Computed values

indium gallium aluminum nitride In2GaAlN4 (#111), -1% isotropic strain within the (001) plane; DFT-PBEsol; mean atomic volume: 12.9 Å^3/atom